Computed values

r2SCAN+U+rVV10 gives TlMnBr2Cl in No. 123 a volume of 28 Å³/atom.